Calculated properties

MgIrO₄ [P2/c], double counting: following, bands: r2scan, kelvin: 600, wavelength: 633 | r2SCAN+DMFT at 600 K with no U on the anions, paramagnetic, from the conductivity under 0.5 eV (remark: as a metal, which may be false) | plasma energy of the conductivity under 0.5 eV by DMFT 3.11 eV